Simulation summary

We ran DD-PBE0 on HSE06 geometries on C substituting for O (C(O)) in monoclinic HfO2 (charge +3, spin 1/2, on the O site with 3 Hf at a mean 2.08 Å, about C1 symmetry, nucleus: Hf with 7 O at 2.07 to 2.20 Å, 2.91 Å from the atom with the most spin) (remark: the isotropic part lacks core polarization) and found that its isotropic ¹⁷⁷Hf hyperfine coupling a is 14.9 MHz and its axial ¹⁷⁷Hf hyperfine coupling b (A∥ = a + 2b) is 1.76 MHz.